Simulation summary

formula; case; theory; remark; ¹⁷O isotropic hyperfine coupling constant [MHz]; principal value of A(¹⁷O) with the smallest magnitude [MHz]; intermediate-magnitude ¹⁷O A-tensor principal component [MHz]; largest-magnitude principal value of the ¹⁷O hyperfine tensor [MHz]
amorphous In-Zn oxide (In:Zn = 2:1); "O atom (neighbours Zn at 1.92 Å (which has 3 O), In at 2.14 Å (6 O), In at 2.16 Å (4 O), Zn at 2.16 Å (4 O); 2.55 Å from the defect) at an O vacancy with one H 2.6 Å away (charge 0; as H on metal; the missing O was bonded to 3 In and 1 Zn; the metals nearest to the vacant site are In at 1.8 Å, Zn at 1.9 Å, In at 2.2 Å, In at 2.7 Å and In at 3.4 Å)"; DFT-r2SCAN; "not checked against measurements; a learned potential made the glass; the structure isn't a minimum in HSE06; it may ionize in a larger cell; this form is never the stable one in HSE06"; -36.2; -27.1; -27.6; -53.9
amorphous gallium zinc oxide with an atomic Ga:Zn ratio of 1:1; "O atom (neighbours Ga at 1.90 Å (which has 4 O), Zn at 1.99 Å (3 O), Zn at 2.02 Å (4 O), Zn at 2.12 Å (4 O); 3.71 Å from the defect) at an O vacancy holding one H (charge 0; as H on metal; the missing O was bonded to 2 Ga and 1 Zn; nearest metals Ga at 1.7 Å, Ga at 1.9 Å, Zn at 2.3 Å, Zn at 3.0 Å and Zn at 3.3 Å)"; DFT-r2SCAN; "not checked against measurements; a learned potential made the glass; it may ionize in a larger cell; this form is never the stable one in HSE06"; -42.0; -38.0; -38.0; -49.8